DFT results

Compound  Space group  Case  Method  Electron affinity [eV]
C6H6CdN10O2S  P-1  (101) surface, ending in NS over N, from the bulk band edges  HSE06 hybrid DFT  2.57
LiGdCl4  I41/a  (112) surface, ending in half a plane of Cl over Cl, half a plane of Cl and Cl, from the bulk band edges  r2SCAN meta-GGA  4.90